Simulation summary

O-transfer step from adsorbed CH₂CO to the Mo(321) surface, CH₂CO* → CH₂C* + O*
functional: r²SCAN+rVV10//rev-vdW-DF2
remark: not checked against measurements
reaction energy at infinite separation of the adsorbed species: -1.76 eV

reaction Co(CO)* → Co* + CO* on Si-terminated CoSi2(111) precovered with 2.7 Co per nm², 1.12 nm² cell
functional: r²SCAN+rVV10//rev-vdW-DF2
remark: this method puts whole depositions too far uphill; may include the slab's own magnetism; the program warned about an electronic state
reaction energy at infinite separation of the adsorbed species: 0.02 eV